First-principles data

Q: What does DFT (PBE) give for LaSnP2 (space group P4/nmm)?
A: The ρ is 5.06 g/cm3, the formation energy ΔEcp relative to the most competing phases is 146 meV/atom, the E_coh is 4.29 eV per atom and the total DOS at the Fermi energy is 0.24 per eV per atom.

Task: estimate the r2SCAN+rVV10 result for AgTaCl6 (space group #148).
Answer: ρ 4.33 g/cm3, formation energy ΔEcp relative to the most competing phases -2 meV/atom and E_coh 3.83 eV per atom

Task: estimate the DFT (r2SCAN) result for NaNiMn2O6 (space group #63).
Answer: ρ 4.02 g/cm3 and E_coh 4.74 eV per atom

Task: estimate the r2SCAN+U result for Li2CoSiO4 (space group Pc).
Answer: ρ 3.34 g/cm3 and formation energy ΔEcp relative to the most competing phases -32 meV/atom

Q: What does DFT (r2SCAN) give for La3SmAl2 (space group P21/m)?
A: The ρ is 5.75 g/cm3, the formation energy ΔEcp relative to the most competing phases is 26 meV/atom and the total DOS at the Fermi energy is 0.79 per eV per atom.

Q: What does vdW-DF-cx give for titanium monochloride (TiCl) (space group #164)?
A: The ρ is 3.76 g/cm3 and the total DOS at the Fermi energy is 0.85 per eV per atom.

Q: What does DFT (r2SCAN) give for Ba2CdB6O12 (space group R-3)?
A: The ρ is 4.18 g/cm3, the formation energy ΔEcp relative to the most competing phases is -10 meV/atom and the E_coh is 6.34 eV per atom.

Q: What does vdW-DF3-opt2 give for rhombohedral BiAlO3 (space group #161)?
A: The ρ is 8.48 g/cm3 and the formation energy ΔEcp relative to the most competing phases is 20 meV/atom.
When it is measured, the density is 8.201 g/cm³ (perovskite, from unit-cell volume).

Task: estimate the r2SCAN+rVV10 result for CsBaBr3 (space group Cmcm).
Answer: ρ 4.06 g/cm3, formation energy ΔEcp relative to the most competing phases 60 meV/atom and E_coh 3.79 eV per atom
In experiments on CsBaBr3 (phase not stated), the density is 3.8 g/cm³ (single crystal, Eu-doped).

Q: What does DFT (r2SCAN) give for MoSi2-type OsAl2?
A: The ρ is 9.79 g/cm3, the formation energy ΔEcp relative to the most competing phases is -87 meV/atom and the E_coh is 5.73 eV per atom.

Q: What does DFT (r2SCAN) give for Mg2Hf5S8 (space group #10)?
A: The ρ is 7.27 g/cm3, the E_coh is 5.55 eV per atom and the total DOS at the Fermi energy is 0.216 per eV per atom.

Q: What does r2SCAN+rVV10 give for thallium(I) sulfide (Tl2S) (space group #166)?
A: The ρ is 8.15 g/cm3, the formation energy ΔEcp relative to the most competing phases is 12 meV/atom, the E_coh is 3.00 eV per atom and the total DOS at the Fermi energy is 0.04 per eV per atom.
As measured, Tl2S (R-3) has a cohesive energy of 2.52 eV per atom (heats of formation). As measured, Tl2S (carlinite, R-3) has a density of 8.39 g/cm³ (single crystal).